Computed values

PBEsol gives Mg2ZnCd2O5 [Cm] a formation energy of -1.75 eV atom⁻¹.
HISS predicts that the (010) In4GaP4As surface [Imm2] (4.1 Å thick layer) has an electron affinity of 3.56 eV.